When orthorhombic ZrTaSiGe [Pmm2, No. 25] is calculated with PET-OMat-S (machine-learned potential), the lowest zone-center optical phonon frequency (negative if imaginary) is 33.36 cm-1.
We ran DFT (PBE) on monoclinic Ru2Co4NiPt [P2/m, No. 10] ((010)-plane biaxial strain: +3%, cell clamped out of plane) and found that its mean nearest-neighbour distance is 2.602 Å, its smallest first-neighbour distance of platinum is 2.608 Å and its largest Pt–ligand distance in the first coordination shell is 2.756 Å.